Calculated properties

ferroelectric orthorhombic HfO2 (110) covered by orthorhombic YAlO3 (100)
functional: r2SCAN+rVV10 with HSE06 band edges
VBO (YAlO3 − HfO2): -0.44 eV
CBO (YAlO3 − HfO2): 0.87 eV

wurtzite-derived Zn2PN3 (100) covered by monoclinic YNbO4 (010)
functional: r2SCAN+rVV10 with HSE06 band edges
VBO (YNbO4 − Zn2PN3): -1.47 eV
CBO (YNbO4 − Zn2PN3): -0.50 eV

HfO2 (010) [Pbca] covered by triclinic HfZrO4 (001) [baddeleyite (001)]
functional: r2SCAN+rVV10 with HSE06 band edges
VBO (HfZrO4 − HfO2): 0.50 eV
CBO (HfZrO4 − HfO2): -0.15 eV

tetragonal BaSrTi2O6 (110) [perovskite (100)] covered by cubic ScF3 (100)
functional: r2SCAN+rVV10 with HSE06 band edges
VBO (ScF3 − BaSrTi2O6): -3.62 eV
CBO (ScF3 − BaSrTi2O6): 1.87 eV